one-electron reduction of aqueous [TiOCl3(H2O)2]⁻ to [TiCl3(OH)2(H2O)]²⁻ | LC-ωPBE-D3(BJ)/SMD//B3LYP-D4 with no outer waters and a literature proton hydration energy (remark: the same calculation in ωB97M-V/SMD missed its lab check; the method's mean absolute error on like measurements is 0.44 V) | standard reduction potential vs. SHE -0.65 V
aqueous half-reaction [TeOF3(OH)2]⁻ + 2 H⁺ + 2 e⁻ ⇌ [TeF3(OH)2]⁻ + H2O | r2SCAN-D4/SMD//B3LYP-D4 with no outer waters (remark: the same calculation in ωB97M-V/SMD missed its lab check; the method's mean absolute error on like measurements is 0.26 V) | standard reduction potential vs. SHE 1.04 V